Calculated properties

Within HSE06, Cs2SrCo3F12 (space group C2/m) is found to have a calculated VBM–CBM gap of 1.50 eV. tetragonal BaP2RhRu (space group I-4m2) was studied in r²SCAN, where its ε_1 at 633 nm equals 6.0 and its imaginary part of the dielectric function at 633 nm equals 14. hexagonal Ba2Mg6Sn3 (space group P-62m) was studied in r²SCAN, where its average interband ε₂ between 800 and 2500 nm equals 16. Within r2SCAN+rVV10, monoclinic F8Pb2Th (space group C2/m) is found to have an effective mass of conduction electrons along a direction inclined 16° to the reciprocal lattice vector a* of 0.79 m_e, an electron effective mass along the b axis of 0.86 m_e and an electron effective mass at 16° from the c axis of 1.4 m_e. tetragonal Ru2SbY5 (space group I4/mcm) was studied in r²SCAN, where its ΔH_f equals -0.58 eV per atom. C13H10CuN2O4 (space group P21) was studied in r2SCAN+rVV10 shifted to the HSE06 gap, where its photon energy at which the direct absorption coefficient reaches 1 μm⁻¹ equals 4.00 eV, its calculated absorption threshold measured from the band-gap energy equals 0.24 eV, its photon energy at which the direct absorption coefficient reaches 10 μm⁻¹ equals 4.72 eV, its direct absorption coefficient at 589 nm equals 0.00 per μm and its ideal solar cell efficiency η (thickness L = 0.5 μm, direct absorption) equals 0.0 %. Within r²SCAN, tetragonal Al2Mo5V (space group P-4m2) is found to have a ρλ along the worst axis of 23.2 ×10⁻¹⁶ Ω m². tetragonal Cm2Sb (space group I4/mmm) was studied in r2SCAN+rVV10, where its ΔH_f equals -0.86 eV per atom.